With MACE-MPA-0 (machine-learned potential), we obtain for HfAgIn (P63/mmc) a shear modulus (Hill average) of 52.10 GPa, a Young's modulus (Hill average) of 133.8 GPa, an elastic constant C11 of 176.4 GPa, an elastic constant C12 of 76.17 GPa, an elastic constant C13 of 64.76 GPa and an elastic constant C33 of 166.3 GPa.
With PET-OMAD-S (machine-learned potential), we obtain for ordered Hg<sub>0.5</sub>Zn<sub>0.5</sub>Se (Pmn2<sub>1</sub>, orthorhombic) a shear modulus (Hill average) of 19.56 GPa, a Young's modulus (Hill average) of 52.47 GPa, a Poisson's ratio (Hill average) of 0.341, a longitudinal speed of sound in a polycrystal of 3.418 km/s, a transverse speed of sound in a polycrystal of 1.677 km/s and an elastic Debye temperature of 191.0 K.
Calculations on GeTiZr (Ima2, orthorhombic) with MACE-MPA-0 (machine-learned potential) yield a shear modulus (Hill average) of 60.85 GPa, a Young's modulus (Hill average) of 154.5 GPa, a Poisson's ratio (Hill average) of 0.269, a longitudinal speed of sound in a polycrystal of 5.473 km/s, a transverse speed of sound in a polycrystal of 3.075 km/s and an elastic Debye temperature of 387.2 K.
With PET-OMat-S (machine-learned potential), we obtain for Bi<sub>2</sub>CaCdK<sub>2</sub> (P-4m2, tetragonal) a shear modulus (Hill average) of 10.17 GPa, a Young's modulus (Hill average) of 25.53 GPa, an elastic constant C11 of 36.35 GPa, an elastic constant C12 of 7.23 GPa, an elastic constant C13 of 10.47 GPa and an elastic constant C33 of 27.56 GPa.
With DFT (PBEsol), we obtain for Ge6STe5 (P-3m1) a shear modulus (Hill average) of 44.10 GPa, a Young's modulus (Hill average) of 105.3 GPa, an elastic constant C11 of 111.4 GPa, an elastic constant C12 of 23.42 GPa, an elastic constant C13 of 38.15 GPa and an elastic constant C33 of 94.25 GPa.
With PET-OMAD-S (machine-learned potential), we obtain for stannite silver zinc tin sulfide a shear modulus (Hill average) of 19.62 GPa, a Young's modulus (Hill average) of 53.38 GPa, an elastic constant C11 of 74.92 GPa, an elastic constant C12 of 54.58 GPa, an elastic constant C13 of 57.24 GPa and an elastic constant C33 of 88.93 GPa.
Calculations on LaSi<sub>2</sub>Sr (Cmcm, orthorhombic) with PET-OMAD-S (machine-learned potential) yield a shear modulus (Hill average) of 33.81 GPa, a Young's modulus (Hill average) of 82.37 GPa, a Poisson's ratio (Hill average) of 0.218, a longitudinal speed of sound in a polycrystal of 4.564 km/s, a transverse speed of sound in a polycrystal of 2.741 km/s and an elastic Debye temperature of 304.4 K.
Calculations on GaMoNi (I4mm, tetragonal) with MACE-MPA-0 (machine-learned potential) yield a shear modulus (Hill average) of 57.27 GPa, a Young's modulus (Hill average) of 155.2 GPa, an elastic constant C11 of 304.4 GPa, an elastic constant C12 of 158.6 GPa, an elastic constant C13 of 159.5 GPa and an elastic constant C33 of 165.2 GPa.
Calculations on ordered AlP<sub>0.75</sub>As<sub>0.25</sub> (R3m, rhombohedral) with GFN1-xTB (tight binding) yield a shear modulus (Hill average) of 35.52 GPa, a Young's modulus (Hill average) of 90.96 GPa, an elastic constant C11 of 124.5 GPa, an elastic constant C12 of 45.52 GPa, an elastic constant C13 of 37.09 GPa and an elastic constant C33 of 132.6 GPa.
Calculations on Al6GaP4As3 (R3m) with SevenNet-l3i5 (machine-learned potential) yield a shear modulus (Hill average) of 36.15 GPa, a Young's modulus (Hill average) of 93.57 GPa, an elastic constant C11 of 133.9 GPa, an elastic constant C12 of 53.63 GPa, an elastic constant C13 of 41.39 GPa and an elastic constant C33 of 141.2 GPa.
Calculations on Co<sub>2</sub>P<sub>2</sub>SSe (P2<sub>1</sub>, monoclinic) with LDA+U yield a shear modulus (Hill average) of 134.3 GPa, a Young's modulus (Hill average) of 320.1 GPa, a highest zone-centre vibration of the computed cell of 460.0 cm⁻¹, an energy of mixing from CoPSe and CoPS in the P213 structure of 15.14 meV/atom, a Poisson's ratio (Hill average) of 0.192 and a longitudinal speed of sound in a polycrystal of 7.581 km/s.
With PET-OMAD-S (machine-learned potential), we obtain for NbTi<sub>5</sub> (P-62m, hexagonal) (remark: doubtful: the cell is unstable against strain in DFT) a shear modulus (Hill average) of 43.89 GPa, a Young's modulus (Hill average) of 117.0 GPa, an elastic constant C11 of 177.9 GPa, an elastic constant C12 of 81.86 GPa, an elastic constant C13 of 82.38 GPa and an elastic constant C33 of 200.4 GPa.
With PET-OMat-S (machine-learned potential), we obtain for CuPtZn<sub>2</sub> (Cmmm, orthorhombic) a shear modulus (Hill average) of 45.71 GPa, a Young's modulus (Hill average) of 123.9 GPa, a Poisson's ratio (Hill average) of 0.355, a longitudinal speed of sound in a polycrystal of 4.188 km/s, a transverse speed of sound in a polycrystal of 1.987 km/s and an elastic Debye temperature of 276.4 K.
With PET-MAD-S 1.6+D3(BJ) (machine-learned potential), we obtain for Mg2Cd2SSe3 (P3m1) a shear modulus (Hill average) of 16.75 GPa, a Young's modulus (Hill average) of 45.44 GPa, an elastic constant C11 of 76.71 GPa, an elastic constant C12 of 43.54 GPa, an elastic constant C13 of 38.26 GPa and an elastic constant C33 of 79.60 GPa.
With PET-OMAD-S (machine-learned potential), we obtain for Ca<sub>6</sub>Mg<sub>2</sub>O (Fm-3m, cubic) a shear modulus (Hill average) of 12.48 GPa, a Young's modulus (Hill average) of 32.52 GPa, an elastic constant C11 of 34.10 GPa, an elastic constant C12 of 24.13 GPa, an elastic constant C44 of 22.67 GPa and a Poisson's ratio (Hill average) of 0.303.
With DFT (PBEsol), we obtain for Ag2AlBSe4 (I-4) a shear modulus (Hill average) of 17.81 GPa, a Young's modulus (Hill average) of 49.36 GPa, an elastic constant C11 of 95.92 GPa, an elastic constant C12 of 63.04 GPa and an elastic constant C13 of 61.83 GPa.
Calculations on FeNiSi<sub>2</sub>Zr (I-4m2, tetragonal) with MACE-MPA-0 (machine-learned potential) yield a shear modulus (Hill average) of 88.00 GPa, a Young's modulus (Hill average) of 224.3 GPa, an elastic constant C11 of 258.7 GPa, an elastic constant C12 of 90.61 GPa, an elastic constant C13 of 135.9 GPa and an elastic constant C33 of 257.7 GPa.
Calculations on CuIr<sub>3</sub> (Cmmm, orthorhombic) with SevenNet-l3i5 (machine-learned potential) yield a shear modulus (Hill average) of 92.23 GPa, a Young's modulus (Hill average) of 250.1 GPa, a highest zone-centre vibration of the computed cell of 198.3 cm⁻¹, a Poisson's ratio (Hill average) of 0.356, a longitudinal speed of sound in a polycrystal of 4.660 km/s and a transverse speed of sound in a polycrystal of 2.205 km/s.
Calculations on Hg<sub>6</sub>SSe<sub>2</sub>Te<sub>3</sub> (P3m1, trigonal) with Stillinger-Weber (force field) yield a shear modulus (Hill average) of 16.26 GPa, a Young's modulus (Hill average) of 43.83 GPa, an elastic constant C11 of 70.02 GPa, an elastic constant C12 of 38.30 GPa, an elastic constant C13 of 34.97 GPa and an elastic constant C33 of 75.76 GPa.
Calculations on AlF<sub>6</sub>Rh (R-3, rhombohedral) with PET-OMAD-S (machine-learned potential) yield a shear modulus (Hill average) of 44.79 GPa, a Young's modulus (Hill average) of 104.0 GPa, a highest zone-centre vibration of the computed cell of 649.3 cm⁻¹, an energy of mixing from RhF3 and AlF3 in the R-3c structure of 54.79 meV/atom, a Poisson's ratio (Hill average) of 0.161 and a longitudinal speed of sound in a polycrystal of 4.982 km/s.
Calculations on MgCdZn2Se4 (I-42m) with PET-OMAD-S (machine-learned potential) yield a shear modulus (Hill average) of 20.26 GPa, a Young's modulus (Hill average) of 54.13 GPa, an elastic constant C11 of 69.98 GPa, an elastic constant C12 of 45.90 GPa, an elastic constant C13 of 46.93 GPa and an elastic constant C33 of 74.63 GPa.
With DFT (PBEsol), we obtain for AgHg2InTe4 (I-42m) a shear modulus (Hill average) of 14.32 GPa, a Young's modulus (Hill average) of 38.70 GPa, an elastic constant C11 of 54.56 GPa, an elastic constant C12 of 37.72 GPa, an elastic constant C13 of 37.77 GPa and an elastic constant C33 of 54.19 GPa.
Calculations on Ag<sub>2</sub>GeInSr (Imm2, orthorhombic) with PET-OMat-S (machine-learned potential) yield a shear modulus (Hill average) of 22.21 GPa, a Young's modulus (Hill average) of 58.16 GPa, a Poisson's ratio (Hill average) of 0.309, a longitudinal speed of sound in a polycrystal of 3.445 km/s, a transverse speed of sound in a polycrystal of 1.810 km/s and an elastic Debye temperature of 208.8 K.
With PET-MAD-S 1.6 (machine-learned potential), we obtain for HfZnZr<sub>4</sub> (P4/mmm, tetragonal) a shear modulus (Hill average) of 29.92 GPa, a Young's modulus (Hill average) of 80.13 GPa, an elastic constant C11 of 127.9 GPa, an elastic constant C12 of 47.73 GPa, an elastic constant C13 of 75.44 GPa and an elastic constant C33 of 93.84 GPa.
With MACE-MPA-0 (machine-learned potential), we obtain for Sr2IrCuN2 (Pmmm) a shear modulus (Hill average) of 35.12 GPa, a Young's modulus (Hill average) of 91.06 GPa, a Poisson's ratio (Hill average) of 0.296, a longitudinal speed of sound in a polycrystal of 4.190 km/s, a transverse speed of sound in a polycrystal of 2.254 km/s and an elastic Debye temperature of 283.9 K.
With SevenNet-0+D3(BJ) (machine-learned potential), we obtain for HgMg<sub>2</sub>MnTe<sub>4</sub> (P3m1, trigonal) (remark: not the ground state) a shear modulus (Hill average) of 6.73 GPa, a Young's modulus (Hill average) of 19.04 GPa, an elastic constant C11 of 42.97 GPa, an elastic constant C12 of 32.53 GPa, an elastic constant C13 of 31.17 GPa and an elastic constant C33 of 61.93 GPa.
Calculations on ordered Li<sub>3</sub>Sb<sub>0.25</sub>As<sub>0.75</sub> (Pm-3m, cubic) with PET-OMat-S+D3(BJ) (machine-learned potential) yield a shear modulus (Hill average) of 36.48 GPa, a Young's modulus (Hill average) of 85.46 GPa, a highest zone-centre vibration of the computed cell of 491.4 cm⁻¹, an energy of mixing from Li3Sb and Li3As in the Fm-3m structure of 10.53 meV/atom, a Poisson's ratio (Hill average) of 0.171 and a longitudinal speed of sound in a polycrystal of 5.337 km/s.
With PET-MAD-S 1.6 (machine-learned potential), we obtain for Al<sub>3</sub>As<sub>7</sub>B<sub>2</sub>Ga<sub>2</sub> (R3m, rhombohedral) a shear modulus (Hill average) of 50.89 GPa, a Young's modulus (Hill average) of 125.6 GPa, an elastic constant C11 of 144.1 GPa, an elastic constant C12 of 44.45 GPa, an elastic constant C13 of 36.88 GPa and an elastic constant C33 of 187.2 GPa.
With MACE-MPA-0 (machine-learned potential), we obtain for BaLaO<sub>5</sub>V<sub>2</sub> (P4/mmm, tetragonal) a shear modulus (Hill average) of 44.10 GPa, a Young's modulus (Hill average) of 117.5 GPa, an elastic constant C11 of 191.2 GPa, an elastic constant C12 of 141.1 GPa, an elastic constant C13 of 65.45 GPa and an elastic constant C33 of 153.3 GPa.
Calculations on AsC<sub>2</sub>SnTa<sub>4</sub> (P-6m2, hexagonal) with MACE-MPA-0 (machine-learned potential) yield a shear modulus (Hill average) of 101.4 GPa, a Young's modulus (Hill average) of 262.7 GPa, an elastic constant C11 of 351.0 GPa, an elastic constant C12 of 141.6 GPa, an elastic constant C13 of 154.3 GPa and an elastic constant C33 of 325.9 GPa.
With PET-OMat-S+D3(BJ) (machine-learned potential), we obtain for Be<sub>3</sub>HgTe<sub>6</sub>Zn<sub>2</sub> (P3m1, trigonal) a shear modulus (Hill average) of 24.69 GPa, a Young's modulus (Hill average) of 63.68 GPa, an elastic constant C11 of 79.81 GPa, an elastic constant C12 of 33.64 GPa, an elastic constant C13 of 28.46 GPa and an elastic constant C33 of 117.9 GPa.
Calculations on Ag<sub>2</sub>BiSbSe<sub>4</sub> (P2/m, monoclinic) with rev-vdW-DF2 yield a shear modulus (Hill average) of 21.25 GPa, a Young's modulus (Hill average) of 56.94 GPa, a Poisson's ratio (Hill average) of 0.339, a longitudinal speed of sound in a polycrystal of 3.488 km/s, a transverse speed of sound in a polycrystal of 1.720 km/s and an elastic Debye temperature of 196.8 K.